Computed values

GGA-PBEsol predicts that the (11-20) surface of CdZnO2 (P3m1) (6.7 Å film) has an ionization energy of 5.86 eV.
r²SCAN predicts that Cu substituting for Zn in ScZnAlO4 (R3m) (under -3% of biaxial strain in the (0001) plane (on the ordered crystal's own axes), 1 in 4) has a substitution energy of 2.62 eV.